Calculated properties

HSE06 predicts that a tellurium-for-arsenic substitution in CuAu-type InGaAs₂ (ordered alloy structure) has a net magnetic moment of the defect with charge +1 of 0 μ_B.